{"compound": "GeSn5", "space_group": "F222, orthorhombic", "system": "-3% biaxial strain in the (001) plane", "method": "DFT-PBEsol", "first-shell Ge bond distance (max.) [Å]": 3.021, "strain along the (001) plane normal [%]": 2.643}
{"compound": "C2NbTi", "space_group": "P4/mmm, tetragonal", "method": "DFT-PBEsol", "electronic DOS in a window of about ±0.4 eV centered on the Fermi energy [states/eV per atom]": 0.318, "energy per atom referenced to the R-3m atomic arrangement [meV per atom]": 1.263}